DFT results

Crystal & Space group & System & Functional & Computed Eg [eV] \\
\hline
Zn2BiI & P4/mmm, no. 123 & - & DFT-r2SCAN & 0.0 \\
Hf4ZrSSe9 & P3m1, no. 156 & - & rev-vdW-DF2 & 0.4 \\
V5Al4 & I4/mmm, no. 139 & (110) in-plane biaxial strain of -1% & DFT-r2SCAN & 0.0 \\
Hg3Sn2Se5 & I4/mmm, no. 139 & in the unit cell of Pb3Sn2Se5 & DFT-HSE06 & 0.0 \\
HfZr2VN4 & Cm, no. 8 & +0.75% uniaxial deformation along [100] & HISS & 0.0 \\
Mg2NiSe4 & Imma, no. 74 & - & BEEF-vdW & 0.0 \\
GeSnS2Te2 & P-3m1, no. 164 & - & HSE06+D3(BJ) & 0.0 \\
ScPtSi & I4_1md, no. 109 & in the unit cell of GdPtSi & LDA+U+SOC & 0.0 \\